First-principles data

Within r2SCAN+D3(BJ), Al2NP (No. 51) (remark: doubtful: the cells may differ in a second way, such as a distortion that only some of them made, so their differences needn't come from the stated change) is found to have a mean electron effective mass of 0.53 m_e.